Compound, Theory, Energy change from the start [eV]
"Si: the Si(001) surface with 1 N, 3 P and 2 H added, and 3 Si removed, structure 0bf44b", PBEsol, 0.23